DFT results

Formula, Symmetry, Functional, Percentage change in lattice constant a for a volume change of 1%, Percent change in lattice parameter c per 1% change in volume
Bi2Ge3Te6, R3m, r2SCAN+rVV10, 0.18, 0.64